{"compound": "Sc3SbPO", "space_group": "P21/m", "method": "DFT-r2SCAN", "interband ε2 (0.5 eV)": 22, "interband ε2 (0.75 eV)": 13, "interband ε2 (1 eV)": 7.8, "interband ε2 (1.25 eV)": 5.4, "interband ε2 (1.5 eV)": 5.5, "interband ε2 (2 eV)": 7.5}
{"compound": "MoPd6Ag", "space_group": "P4/mmm", "method": "DFT-r2SCAN", "interband ε2 (0.5 eV)": 67, "interband ε2 (0.75 eV)": 61, "interband ε2 (1 eV)": 60, "interband ε2 (1.25 eV)": 54, "interband ε2 (1.5 eV)": 64, "interband ε2 (2 eV)": 38}
{"compound": "Ti4NiC2", "space_group": "Cmcm", "method": "DFT-r2SCAN", "interband ε2 (0.5 eV)": 51, "interband ε2 (0.75 eV)": 45, "interband ε2 (1 eV)": 35, "interband ε2 (1.25 eV)": 30, "interband ε2 (1.5 eV)": 21, "interband ε2 (2 eV)": 14}
{"compound": "Ca3Ga2Sn2", "space_group": "C2/m", "method": "DFT-r2SCAN", "interband ε2 (3 eV)": 13, "interband ε2 (5 eV)": 7.2}